DFT results

With r2SCAN+rVV10, we obtain for C16H12ClFO2S (space group P-1) an energy above hull of 248 meV/atom, a cohesive energy of 5.08 eV/atom and a density of 1.65 g/cm³.